Simulation summary

Compound & Symmetry & Case & Functional & Remark & Surface energy [J/m2] \\
\hline
Mn$_{3}$Ir(0001) & P6$_{3}$/mmc & 6.0 Å slab & GGA-PBE & doubtful: it includes the strain energy of another functional's geometry & 2.8 \\
Mg$_{4}$AlSb(11-20) & R-3m & 7.0 Å slab & PET-MAD-S 1.6 (machine-learned potential) & - & 0.7 \\